Calculated properties

compound & space group & case & theory & remark & result \\
\hline
InGa4P3Sb2 & Imm2 & +1.6% uniaxial strain along [001], other dimensions held & HSE06 & - & calculated direct gap E$_g$,dir 0.692 eV; elastic strain energy 1.939 meV atom⁻¹; stress along the uniaxial loading direction (positive for tension) 1.661 GPa \\
CoCu$_8$ & I4/mmm & - & EAM (force field) & - & lowest ω$_{opt}$(Γ) (< 0 if imaginary) 138.0 1/cm \\
ZnHgSeTe & P3m1 & - & SevenNet-l3i5 (machine-learned potential) & - & volume per atom 30 Å^3/atom \\
Cr$_2$Co$_3$ & I4/mmm & P = 5 GPa & r2SCAN & doubtful & spin polarization near E$_F$ -12.15 %; max. atomic spin moment m$_s$ 1.482 μ_B \\
UFe4Si4 & No. 87 & (001) biaxial strain, ε = +3.6% & PET-OMat-S (machine-learned potential) & not the ground state & elastic strain energy 31.68 meV atom⁻¹; mean in-plane stress σ$_∥$ (positive = tensile) 8.118 GPa \\
TiAsO$_4$F & C2/m & keeping the HfAsO$_4$F lattice & r2SCAN & - & direction-averaged hole mass m$_h$ (harmonic mean) 2.667 m0 \\
Sc$_6$IrCo$_5$ & Cmmm & [001] axis strained uniaxially by +3% & SevenNet-0 (machine-learned potential) & - & elastic strain energy 3.649 meV atom⁻¹; stress along the uniaxial loading direction (positive for tension) 2.575 GPa \\
BaIr$_2$B$_2$ & I4/mmm & - & MS2 & - & average DOS within approximately ±0.2 eV of the Fermi level 0.243 states/eV per atom \\
bcc niobium & - & [001] axis strained uniaxially by -1% & PBEsol & - & average DOS within approximately ±0.2 eV of the Fermi level 1.525 states/eV per atom; average Fermi velocity 5.604 10⁵ m/s; elastic strain energy 0.758 meV atom⁻¹; stress along the uniaxial loading direction (positive for tension) -1.490 GPa \\
In$_5$AlAs$_4$Sb$_2$ & Pmm2 & - & PET-OMat-S (machine-learned potential) & - & bulk modulus B$_0$ 46 GPa \\
In$_2$PbF$_4$ & I4/mmm & - & GW (G₀W₀@PBEsol) & - & lowest photon energy hν with α ≥ 10 μm⁻¹ 3.315 eV; optical reflectance for 589 nm light 16.66 %; refractive index at 589 nm 2.379; imaginary part of the refractive index at 589 nm 0.000; refractive index at 193 nm 1.263; imaginary part of the refractive index at 193 nm 1.002 \\
Ni3Cu7 & C2/m & - & SOGGA11 & - & average DOS within approximately ±0.2 eV of the Fermi level 0.616 states/eV per atom \\
Sn$_3$Br$_4$I$_2$ & P$\bar{3}$m1 & +2% (0001) biaxial strain & rev-vdW-DF2 & - & electron effective mass m* 0.54 m0 \\
InScBrI3 & P1 & - & optB88-vdW & - & calculated direct gap E$_g$,dir 2.080 eV \\
MnFe4Co2Ni & I4/mmm & - & MACE-MPA-0 (machine-learned potential) & - & lowest ω$_{opt}$(Γ) (< 0 if imaginary) 79.75 1/cm \\
MoIrCo$_6$ & P4/mmm & - & PBEsol & - & volume per atom 11 Å^3/atom \\
C$_7$H$_5$P & Pc & uniaxial strain ∥ [010]: +1%, transverse dimensions constant & HSE06+D3 & doubtful: the cell may not be fully relaxed & electron effective mass m* 2.17 m0 \\
ZrS3 & P21/m & -2.25% uniaxial strain along [001] & SCAN+rVV10 & - & electron effective mass m* 0.78 m0 \\
In$_2$GaBSb$_4$ & I$\bar{4}$2m & - & PBEsol0 & - & volume per atom 28 Å^3/atom \\
CuSnSb & F-43m & - & r2SCAN & - & volume per atom 23 Å^3/atom \\
Hf$_3$Cr$_2$In$_3$ & Immm & ferromagnetic configuration & PBEsol & - & formation energy from the elements 0.1 eV atom⁻¹ \\
Mn$_2$Co$_{21}$B$_6$ & Fm$\bar{3}$m & P = 3 GPa & PBEsol & - & calculated band gap 0.0 eV \\
Fe$_2$IrB$_3$ & R32 & - & HSE06 & - & volume per atom 9 Å^3/atom \\
CoCu$_4$In & F$\bar{4}$3m & +1.6% (001) biaxial strain & mBEEF & doubtful: the cells may be in different spin or electronic states, so their differences needn't come from the stated change & average DOS within approximately ±0.2 eV of the Fermi level 1.031 states/eV per atom; spin polarization near E$_F$ -64.15 %; max. atomic spin moment m$_s$ 1.837 μ_B \\